First-principles data

1. 3C-SiC in No. 216, Be_Si, 3C polytype, charge 0, spin 1, about C2v symmetry, nucleus: Si with 4 C at 1.87 to 1.90 Å, 1.87 Å from the atom with the most spin, mean of 2 alike: DD-PBE0 on HSE06 geometries (remark: the isotropic part lacks core polarization) isotropic ²⁹Si hyperfine coupling a 9.81 MHz, axial ²⁹Si hyperfine coupling b (A∥ = a + 2b) -0.80 MHz
2. hydroxylated α-Al2O3(0001), with 15.3 bridging OH per nm², reaction O-AlMe(OiPr)* + O3 → O-Al(OiPr)(OOOMe)* (oxidant's insertion; following O-H* + AlMe2(OiPr) → O-AlMe(OiPr)* + CH4; the grafted Al is bonded to one O and one OH of the surface), 1.37 nm² cell: ωB97M-V//r2SCAN+rVV10 (remark: not checked against measurements; a barrierless path may exist; a higher saddle may lie on the way; a lower path may exist; one determinant describes ozone poorly; the saddle covers only a later part of the step; the saddle covers only part of the step; the saddle may be that of another motion) reverse barrier 2.67 eV